## layered LiRhO2(11-20) slab, film 4.6 angstroms in thickness
vdW-DF2 results
remark: doubtful: it includes the strain energy of another functional's geometry
surface energy: 2.01 J/m2

## L12 TaCo3, beryllium atom occupying a cobalt lattice site, 8.33% Be-doped
HSE03 results
density of states within about 0.4 eV of the Fermi level: 0.439 states/eV per atom

## Sn2PtSe6 (P-31m, no. 162), neutral antisite selenium on the tin sublattice, supercell size: 27 atoms
rVV10 results
calculated widest gap near the Fermi level: 0.408 eV
calculated gap between filled and empty levels: 0.408 eV

## Cs3IrO4 (I4/mmm), Ru substituting for Ir, 1 in 4
r2SCAN+rVV10 results
remark: doubtful: the run may have ended in a false, metastable or unconverged electronic or spin state
calculated widest gap near the Fermi level: 0.635 eV
calculated gap between filled and empty levels: 0.000 eV